With r2SCAN with semicore states, we obtain for a Ga atom (bonded to 4 O at 1.81 to 1.88 Å) in amorphous InGaZnO$_4$ (a-InGaZnO$_4$) (no defects, quench #4) (remark: such values missed their lab check; a learned potential made the glass; the sign means little, as η is near 1) a C_Q(⁷¹Ga) of 17.1 MHz. With LAK on r2SCAN geometries, we obtain for a Ga atom (bonded to 5 O at 1.82 to 2.18 Å) in amorphous InGaZnO_x (In/Ga/Zn molar ratio 1/2/1) (no defects, quench #2) (remark: such values missed their lab check; a learned potential made the glass) a C_Q(⁷¹Ga) of -30.5 MHz.